{"compound": "CsBeCl3", "space_group": "C2/m, no. 12", "system": "(110) slab, 7.0-Å-thick slab", "method": "GGA-PBEsol", "surface energy [J/m2]": 0.11}